Computed values

DFT (PBEsol) run on SnGe3Se3Te (Cm), (010) surface, 6.1 Å film finished: E_vac − E_CBM = 4.2 eV